Simulation summary

a-InGaZnO (In:Ga:Zn = 2:1:1) with one O atom replaced by N, at an O site originally bonded to Zn at 1.99 Å, Zn at 2.02 Å, In at 2.15 Å, In at 2.17 Å by DD-PBE0 (remark: a learned potential made the glass; not checked against measurements, and a related check on crystals missed; one site in one model) -> reaction energy of filling the O vacancy (negative if favourable) (from ½N2, charge 0 when empty and -1 when filled, Fermi level at the conduction band minimum) -0.33 eV, reaction energy of filling the O vacancy (negative if favourable) (from ½N2, charge +2 when empty and -1 when filled, Fermi level at the conduction band minimum) -1.66 eV
a-InGaZnO (In:Ga:Zn = 4:1:1) with one O atom replaced by F, at an O site originally bonded to In at 2.12 Å, In at 2.15 Å, In at 2.17 Å, In at 2.20 Å by HSE06 (remark: a learned potential made the glass; not checked against measurements; one site in one model) -> reaction energy of filling the O vacancy (negative if favourable) (from ½F2, charge 0 when empty and +1 when filled, Fermi level at the conduction band minimum) -4.59 eV, reaction energy of filling the O vacancy (negative if favourable) (from ½F2, charge +2 when empty and +1 when filled, Fermi level at the conduction band minimum) -3.29 eV
Cl on O's site in amorphous In-Ga-Zn oxide (In:Ga:Zn = 3:2:1), at an O site originally bonded to Ga at 1.86 Å, Ga at 1.95 Å, In at 2.15 Å by HSE06 (remark: a learned potential made the glass; not checked against measurements; one site in one model; includes a lasting rearrangement of the glass) -> reaction energy of filling the O vacancy (negative if favourable) (from ½Cl2, charge 0 when empty and +1 when filled, Fermi level at the conduction band minimum) -2.98 eV, reaction energy of filling the O vacancy (negative if favourable) (from ½Cl2, charge +2 when empty and +1 when filled, Fermi level at the conduction band minimum) -2.35 eV
chlorine substituting for oxygen in amorphous InGaZnO4 generated with a cooling rate of 3 K/ps, at an O site originally bonded to Ga at 1.84 Å, In at 2.06 Å, In at 2.12 Å by DD-PBE0 (remark: a learned potential made the glass; not checked against measurements; one site in one model) -> reaction energy of filling the O vacancy (negative if favourable) (from ½Cl2, charge 0 when empty and +1 when filled, Fermi level at the conduction band minimum) -0.93 eV, reaction energy of filling the O vacancy (negative if favourable) (from ½Cl2, charge +2 when empty and +1 when filled, Fermi level at the conduction band minimum) -1.87 eV
N on O's site in amorphous Ga-Zn oxide (Ga:Zn = 1:2), at an O site originally bonded to Ga at 1.87 Å, Zn at 1.99 Å, Zn at 2.20 Å, Zn at 2.21 Å by HSE06 (remark: a learned potential made the glass; not checked against measurements, and a related check on crystals missed; one site in one model) -> reaction energy of filling the O vacancy (negative if favourable) (from ½N2, charge 0 when empty and -1 when filled, Fermi level at the conduction band minimum) -0.25 eV, reaction energy of filling the O vacancy (negative if favourable) (from ½N2, charge +2 when empty and -1 when filled, Fermi level at the conduction band minimum) -1.53 eV
a-InGaZnO (In:Ga:Zn = 1:1:2) with one O atom replaced by N, at an O site originally bonded to Ga at 1.83 Å, Zn at 1.95 Å, Zn at 1.97 Å, Zn at 2.05 Å by HISS (remark: a learned potential made the glass; not checked against measurements, and a related check on crystals missed; one site in one model) -> reaction energy of filling the O vacancy (negative if favourable) (from ½N2, charge 0 when empty and -1 when filled, Fermi level at the conduction band minimum) -0.70 eV, reaction energy of filling the O vacancy (negative if favourable) (from ½N2, charge +2 when empty and -1 when filled, Fermi level at the conduction band minimum) -2.09 eV
fluorine substituting for oxygen in amorphous gallium zinc oxide with Ga:Zn = 1:5, at an O site originally bonded to Zn at 1.96 Å, Zn at 2.00 Å, Zn at 2.02 Å, Zn at 2.03 Å by r2SCAN (remark: a learned potential made the glass; not checked against measurements; one site in one model) -> reaction energy of filling the O vacancy (negative if favourable) (from ½F2, charge 0 when empty and +1 when filled, Fermi level at the conduction band minimum) -4.27 eV, reaction energy of filling the O vacancy (negative if favourable) (from ½F2, charge +2 when empty and +1 when filled, Fermi level at the conduction band minimum) -4.97 eV
fluorine substituting for oxygen in amorphous indium gallium oxide with In:Ga = 1:5, at an O site originally bonded to Ga at 1.85 Å, Ga at 1.90 Å, Ga at 1.91 Å by HISS (remark: a learned potential made the glass; not checked against measurements; one site in one model) -> reaction energy of filling the O vacancy (negative if favourable) (from ½F2, charge 0 when empty and +1 when filled, Fermi level at the conduction band minimum) -3.64 eV, reaction energy of filling the O vacancy (negative if favourable) (from ½F2, charge +2 when empty and +1 when filled, Fermi level at the conduction band minimum) -4.99 eV
a-InGaZnO (In:Ga:Zn = 4:2:3) with one O atom replaced by N, at an O site originally bonded to Ga at 1.83 Å, Zn at 2.03 Å, In at 2.18 Å by r2SCAN (remark: a learned potential made the glass; not checked against measurements, and a related check on crystals missed; one site in one model) -> reaction energy of filling the O vacancy (negative if favourable) (from ½N2, charge 0 when empty and -1 when filled, Fermi level at the conduction band minimum) 0.20 eV, reaction energy of filling the O vacancy (negative if favourable) (from ½N2, charge +2 when empty and -1 when filled, Fermi level at the conduction band minimum) 0.55 eV
N on O's site in amorphous Ga-Zn oxide (Ga:Zn = 2:1), at an O site originally bonded to Ga at 1.84 Å, Ga at 1.86 Å, Ga at 1.87 Å by HSE06 (remark: a learned potential made the glass; not checked against measurements, and a related check on crystals missed; one site in one model) -> reaction energy of filling the O vacancy (negative if favourable) (from ½N2, charge 0 when empty and -1 when filled, Fermi level at the conduction band minimum) -1.42 eV, reaction energy of filling the O vacancy (negative if favourable) (from ½N2, charge +2 when empty and -1 when filled, Fermi level at the conduction band minimum) -3.25 eV
a-InGaZnO (In:Ga:Zn = 1:3:2) with one O atom replaced by F, at an O site originally bonded to Ga at 1.85 Å, Ga at 1.87 Å, Ga at 1.89 Å by DD-PBE0 (remark: a learned potential made the glass; not checked against measurements; one site in one model) -> reaction energy of filling the O vacancy (negative if favourable) (from ½F2, charge 0 when empty and +1 when filled, Fermi level at the conduction band minimum) -2.80 eV, reaction energy of filling the O vacancy (negative if favourable) (from ½F2, charge +2 when empty and +1 when filled, Fermi level at the conduction band minimum) -3.40 eV
a-InGaZnO (In:Ga:Zn = 2:3:1) with one O atom replaced by Cl, mean over sites by DD-PBE0 (remark: a learned potential made the glass; not checked against measurements; the sites that gave a value needn't be typical) -> reaction energy of filling the O vacancy (negative if favourable) (from ½Cl2, charge 0 when empty and +1 when filled, Fermi level at the conduction band minimum) -0.94 eV, reaction energy of filling the O vacancy (negative if favourable) (from ½Cl2, charge +2 when empty and +1 when filled, Fermi level at the conduction band minimum) -2.29 eV
a-InGaZnO (In:Ga:Zn = 2:1:2) with one O atom replaced by N, mean over sites by HSE06 (remark: a learned potential made the glass; not checked against measurements, and a related check on crystals missed) -> reaction energy of filling the O vacancy (negative if favourable) (from ½N2, charge 0 when empty and -1 when filled, Fermi level at the conduction band minimum) 0.40 eV, reaction energy of filling the O vacancy (negative if favourable) (from ½N2, charge +2 when empty and -1 when filled, Fermi level at the conduction band minimum) 0.56 eV
N_O in a-Ga2O3, at an O site originally bonded to Ga at 1.83 Å, Ga at 1.90 Å, Ga at 1.93 Å by HISS (remark: a learned potential made the glass; not checked against measurements, and a related check on crystals missed; one site in one model) -> reaction energy of filling the O vacancy (negative if favourable) (from ½N2, charge 0 when empty and -1 when filled, Fermi level at the conduction band minimum) -1.49 eV, reaction energy of filling the O vacancy (negative if favourable) (from ½N2, charge +2 when empty and -1 when filled, Fermi level at the conduction band minimum) -4.27 eV
Cl on O's site in amorphous In-Zn oxide (In:Zn = 1:1), mean over sites by r2SCAN (remark: a learned potential made the glass; not checked against measurements; the sites that gave a value needn't be typical) -> reaction energy of filling the O vacancy (negative if favourable) (from ½Cl2, charge 0 when empty and +1 when filled, Fermi level at the conduction band minimum) -2.47 eV, reaction energy of filling the O vacancy (negative if favourable) (from ½Cl2, charge +2 when empty and +1 when filled, Fermi level at the conduction band minimum) -1.72 eV
chlorine substituting for oxygen in amorphous indium gallium oxide with In:Ga = 2:1, at an O site originally bonded to In at 2.08 Å, In at 2.14 Å, In at 2.15 Å, In at 2.40 Å by r2SCAN (remark: a learned potential made the glass; not checked against measurements; one site in one model) -> reaction energy of filling the O vacancy (negative if favourable) (from ½Cl2, charge 0 when empty and +1 when filled, Fermi level at the conduction band minimum) -1.53 eV, reaction energy of filling the O vacancy (negative if favourable) (from ½Cl2, charge +2 when empty and +1 when filled, Fermi level at the conduction band minimum) -0.84 eV